First-principles data

Au₂AgLa₃ (No. 123) by r2SCAN => Au-site Vzz -1.40 ×10²¹ V/m², asymmetry parameter η of the Au EFG tensor 0.00, absolute value of eQV_zz/h at the gold nucleus 18.6 MHz, highest nuclear quadrupole resonance frequency of gold 9.28 MHz
Ga₂Au₂AgSr (No. 164) by r2SCAN => Au-site Vzz 9.91 ×10²¹ V/m², asymmetry parameter η of the Au EFG tensor 0.00, absolute value of eQV_zz/h at the gold nucleus 131 MHz, highest nuclear quadrupole resonance frequency of gold 65.5 MHz
Ag3IrF7 (Cm) by r2SCAN => Ir-site Vzz -38.3 ×10²¹ V/m², asymmetry parameter η of the Ir EFG tensor 0.16, absolute value of eQV_zz/h at the iridium nucleus 755 MHz, highest nuclear quadrupole resonance frequency of iridium 379 MHz
AlGa₂AuCa (No. 44) by r2SCAN => Au-site Vzz -18.4 ×10²¹ V/m², asymmetry parameter η of the Au EFG tensor 0.03
CrNi6Pt2 (C2/m) by r2SCAN => Pt-site Vzz -6.03 ×10²¹ V/m², asymmetry parameter η of the Pt EFG tensor 0.57
SnRhCa₄ (No. 15) by r2SCAN => Rh-site Vzz -12.5 ×10²¹ V/m², asymmetry parameter η of the Rh EFG tensor 0.44, Sn-site Vzz 13.7 ×10²¹ V/m², asymmetry parameter η of the Sn EFG tensor 0.04
Ir2AuIn4 (R-3m) by r2SCAN => Ir-site Vzz -21.6 ×10²¹ V/m², asymmetry parameter η of the Ir EFG tensor 0.00, absolute value of eQV_zz/h at the iridium nucleus 425 MHz, highest nuclear quadrupole resonance frequency of iridium 213 MHz, Au-site Vzz -45.5 ×10²¹ V/m², asymmetry parameter η of the Au EFG tensor 0.00
AlCuCaSr (No. 160) by r2SCAN+rVV10 => Al-site Vzz 2.54 ×10²¹ V/m², asymmetry parameter η of the Al EFG tensor 0.00, absolute value of eQV_zz/h at the aluminum nucleus 9.00 MHz, highest nuclear quadrupole resonance frequency of aluminum 2.70 MHz
IrHBr₄ (No. 15) by r2SCAN+rVV10 => Ir-site Vzz 4.72 ×10²¹ V/m², asymmetry parameter η of the Ir EFG tensor 0.16, absolute value of eQV_zz/h at the iridium nucleus 93.2 MHz, highest nuclear quadrupole resonance frequency of iridium 46.8 MHz
GaCuPt₆ (No. 225) by r2SCAN => Pt-site Vzz -8.80 ×10²¹ V/m², asymmetry parameter η of the Pt EFG tensor 0.39
BaPt4Si12 (Im-3) by r2SCAN => Pt-site Vzz 5.99 ×10²¹ V/m², asymmetry parameter η of the Pt EFG tensor 0.00
SnAuSc₂ (No. 139) by r2SCAN => Au-site Vzz -18.8 ×10²¹ V/m², asymmetry parameter η of the Au EFG tensor 0.00, absolute value of eQV_zz/h at the gold nucleus 248 MHz, highest nuclear quadrupole resonance frequency of gold 124 MHz
Mg6PtAg2 (P-3m1) by r2SCAN => Pt-site Vzz 1.94 ×10²¹ V/m², asymmetry parameter η of the Pt EFG tensor 0.00
Y2RhIrB2N2 (P-4m2) by r2SCAN => Ir-site Vzz 41.4 ×10²¹ V/m², asymmetry parameter η of the Ir EFG tensor 0.00
Ca3Pt2Ga4 (C2/m) by r2SCAN => Pt-site Vzz -19.2 ×10²¹ V/m², asymmetry parameter η of the Pt EFG tensor 0.64
ordered Sr₀.₅Ca₀.₅Au₂ (No. 191) by r2SCAN => Au-site Vzz 24.3 ×10²¹ V/m², asymmetry parameter η of the Au EFG tensor 0.00, absolute value of eQV_zz/h at the gold nucleus 322 MHz, highest nuclear quadrupole resonance frequency of gold 161 MHz
Al₈Ir₂Mn (No. 71) by r2SCAN => Ir-site Vzz -13.2 ×10²¹ V/m², asymmetry parameter η of the Ir EFG tensor 0.64
AuY₆Te₂ (No. 62) by r2SCAN+rVV10 => Au-site Vzz 23.2 ×10²¹ V/m², asymmetry parameter η of the Au EFG tensor 0.29, absolute value of eQV_zz/h at the gold nucleus 307 MHz, highest nuclear quadrupole resonance frequency of gold 156 MHz
Pt₂Mg₂Ge (No. 15) by r2SCAN => Pt-site Vzz -32.1 ×10²¹ V/m², asymmetry parameter η of the Pt EFG tensor 0.66
BiPt₂Pd₆ (No. 12) by r2SCAN => Pt-site Vzz -6.05 ×10²¹ V/m², asymmetry parameter η of the Pt EFG tensor 0.34
AuBaLiS₂ (No. 13) by r2SCAN+rVV10 => Au-site Vzz -56.4 ×10²¹ V/m², asymmetry parameter η of the Au EFG tensor 0.16, absolute value of eQV_zz/h at the gold nucleus 746 MHz, highest nuclear quadrupole resonance frequency of gold 374 MHz
In₂CuBa₈ (No. 12) by r2SCAN => Cu-site Vzz 1.72 ×10²¹ V/m², asymmetry parameter η of the Cu EFG tensor 0.07, absolute value of eQV_zz/h at the copper nucleus 9.16 MHz, highest nuclear quadrupole resonance frequency of copper 4.58 MHz, In-site Vzz -6.63 ×10²¹ V/m², asymmetry parameter η of the In EFG tensor 0.88
C₁₂H₁₀Cl₂HgN₄O₂ (No. 13) by r2SCAN+rVV10 => Hg-site Vzz -36.5 ×10²¹ V/m², asymmetry parameter η of the Hg EFG tensor 0.23, absolute value of eQV_zz/h at the mercury nucleus 341 MHz, highest nuclear quadrupole resonance frequency of mercury 172 MHz
Sm3Au3Bi4 (I-43d) by r2SCAN+rVV10 => Au-site Vzz -0.33 ×10²¹ V/m², asymmetry parameter η of the Au EFG tensor 0.00, absolute value of eQV_zz/h at the gold nucleus 4.34 MHz, highest nuclear quadrupole resonance frequency of gold 2.17 MHz